- •SiO_3 dangling-bond defect in the near-interface region of a nitrided SiO2/Si(110) stack, 6.1 Å into the amorphous SiO2 from interface 1, Fermi level at the VBM of Si, against H2 molecules: HISS (remark: one site in one model; not checked against measurements) E_f from the H-passivated site, q = +1 1.44 eV, E_f from the H-passivated site, q = 0 2.02 eV, E_f from the H-passivated site, q = -1 4.53 eV
- a Si dangling bond (backed by three C) near the interface of SiO2 on 4H-SiC(11-20), 0.8 Å into the 4H-SiC from interface 1, Fermi level at the VBM of 4H-SiC, against H2 molecules: r2SCAN meta-GGA (remark: one site in one model; not checked against measurements) E_f from the H-passivated site, q = +1 0.45 eV, E_f from the H-passivated site, q = 0 1.57 eV, E_f from the H-passivated site, q = -1 3.99 eV